Computed values

Compound  Space group  System  Method  Volume [A^3/atom]
Nb7Ru  Im-3m  +1.5% uniaxial strain along [001]  r2SCAN  17.3